Computed values

| Compound | System | Functional | Remark | Result |
|---|---|---|---|---|
| clean Ru(0001) surface | C atom (in C11H13Hf; bonded to H, 2 C and Hf; one of 8 alike) of reacted HfCp2Me2 (split into C11H13Hf (on Ru) and CH3 (on Ru)), surface concentration Γ = 0.99 nm⁻² | r2SCAN on r2SCAN+rVV10 geometries | other products may be lower | Bader charge on C in the ground state -0.21 e; range (max − min) of C 1s shifts over like atoms in the initial-state approximation 0.13 eV |
| 2×1-reconstructed Si(001), otherwise H-terminated | reaction GeH2* → Ge* + H2(g) (elimination from an adsorbed fragment; the group's H leaves with one of its own H atoms) bridging the two atoms of one dimer (Si and Si), 2.36 nm² supercell | r2SCAN+rVV10 | - | ΔZPE of reaction (to separated products) -0.13 eV |
| Ge | As in an interstitial position, defect charge -1, concentration 1e20 cm⁻³, carrier-phonon scattering not included | r2SCAN + T-matrix and Boltzmann transport | this method missed its lab check on dopants that give free carriers; rough, as an atom is too loosely held to be harmonic | mean phonon scattering rate at 0.5 THz due solely to defect-induced IFC changes 0.11 ns⁻¹; mean phonon scattering rate at 1 THz due solely to defect-induced IFC changes 4.4 ns⁻¹; mean phonon scattering rate at 1.5 THz due solely to defect-induced IFC changes 23 ns⁻¹; mean phonon scattering rate at 2 THz due solely to defect-induced IFC changes 94 ns⁻¹; mean phonon scattering rate at 3 THz due solely to defect-induced IFC changes 87 ns⁻¹; mean phonon scattering rate at 4 THz due solely to defect-induced IFC changes 45 ns⁻¹ |
| gas-phase reaction BH3(OH2) → BH3 + H2O | - | a collision-limit estimate on ωB97M-V//PBE0-D3(BJ) | not checked against measurements | common logarithm of an upper bound on the high-pressure-limit rate constant in s⁻¹ at 200 °C 10.9; common logarithm of an upper bound on the high-pressure-limit rate constant in s⁻¹ at 300 °C 11.9; common logarithm of an upper bound on the high-pressure-limit rate constant in s⁻¹ at 400 °C 12.5 |
| Sn on W's site in amorphous W2C | mean over sites | r²SCAN | a learned potential made the glass | q_Bader(Sn) 0.39 e; V_B(Sn) 16.6 Å^3; magnetic moment of Sn 0.0 Bohr magnetons; d_NN of Sn 2.42 Å |
| SiH2(OH)-Si(OH)3 + HO2⁻ reaction in water (Si–Si bond oxidation, silicon cluster model) | explicit solvation by 3 extra waters, 1 molar etchant, oxidation in more than one elementary step | ωB97M-V/SMD//B3LYP-D4 | this method missed its lab check | electronic complexation energy (reactant complex minus separated reactants) -89.0 kJ mol⁻¹; electronic energy of the first transition structure (Si–O formation accompanied by H transfer) measured from the reactants at infinite separation -55.2 kJ mol⁻¹; electronic energy change on forming the intermediate adduct from the isolated reactants -92.8 kJ mol⁻¹; electronic energy of the second transition state relative to the separated reactants (Si-O forms, Si-Si breaks, O-O breaks and H transfer) -53.2 kJ/mol; relative electronic energy of the product complex (separated reactants set to zero) -676.5 kJ mol⁻¹ |
| amorphous InGaZnO4 | In atom (with a share of the trapped electrons; neighbours O at 2.10, 2.13, 2.15 and 2.20 Å; nearest metal Ga at 2.97 Å; 3.29 Å from the defect) at interstitial H (charge -1; as a hydroxyl; nearest metals Zn at 2.4 Å, Ga at 2.4 Å, Zn at 2.7 Å, In at 3.1 Å and In at 3.3 Å) | HSE06 on r2SCAN geometries | such values missed their lab check, which had only other elements; a learned potential made the glass; metals trap two of the electrons, and in HSE06 such forms are almost never as stable as charge +1; includes a lasting rearrangement of the glass | C_Q(¹¹⁵In) 249 MHz; EFG asymmetry parameter η 0.32 |
| Mo(110) with half a monolayer of O adsorbed at three-fold hollows in a (2×1) pattern | Mo atom (bonded to 2 O and 2 Cl, and to O and Mo of the surface) of intact adsorbed MoO2Cl2, surface concentration Γ = 0.89 nm⁻² | RPBE ΔSCF on r2SCAN+rVV10 geometries | its lab check passed, but had no case like this; partly dissociated, with a bond stretched by over 18%; less sure for a transition metal in a compound | Mo 3d5/2 binding energy (referenced to the Fermi level, calibrated to one measured line) 229.65 eV; E_B(Mo 3d5/2) − E_B(substrate Mo 3d5/2) 1.75 eV |